Calculated properties

At the r2SCAN+rVV10//rev-vdW-DF2 level, the reaction Ti(CH3CH(CH3)O)4* → TiO(CH3CH(CH3)O)3* + CH3CHCH3* on N/Ti-terminated TiN(100) (remark: the same calculation in rev-vdW-DF2 missed its lab check) shows an activation energy (E_a) relative to the adsorbed reactant state of 1.16 eV and a transition-state energy relative to the gas-phase reactant of -3.45 eV.

At the r2SCAN+rVV10 level, a C atom (in C4H13N2Si; bonded to 3 H and N; one of 4 alike) of the adsorbed product of the step O-H* + SiH(NMe2)3 → O-SiH(NMe2)2* + HNMe2 on (OH + H)/Ge(100)-(2×1) (one pair per dimer, all OH on one side of the row) (adsorbed at an areal density of 0.78/nm²) (remark: the product may have lower forms) shows a distance from C to its nearest bonded H neighbour of 1.09 Å, a largest bond length d(C–H) of 1.10 Å, a C–N bond length of 1.45 Å and a height above the topmost non-hydrogen atom of the adsorbate-free surface of 3.0 Å.

At the rev-vdW-DF2 level, the reaction Ru(cymene)(chd)* → Ru(cymene)* + chd* on Ru(10-15) precovered with 0.6 cymene per nm² (1.69 nm² cell, chd: 1,3-cyclohexadiene, cymene: p-cymene) (remark: this method missed its lab check on clean surfaces' barriers; an adsorbate's ring lies on the surface, and has nearly left its metal; it may split as it lands; the barrier may be far too high, as the path may not begin at the reactant's lowest pose; the layer rearranges into a higher form than its reference, and a lower one may exist; close to its periodic image, so may depend on the cell's size; the search may have missed a lower arrangement of the layer) shows an activation energy (E_a) relative to the adsorbed reactant state of 0.94 eV.

According to r2SCAN, the Zr_Al–Nᵢ center in AlN (charge +1, C1 but nearly Cs symmetry, atom: the defect's N, with 1 N, 2 Al and 1 Zr as neighbours) (remark: the structure changed as it relaxed) has an on-site IFC along the stiffest principal axis (rest of the lattice fixed) of 50.2 eV/Å², a middle eigenvalue of the on-site force-constant matrix with all other atoms held fixed of 16.3 eV/Å² and a smallest eigenvalue of the on-site force-constant matrix with all other atoms held fixed of 10.3 eV/Å².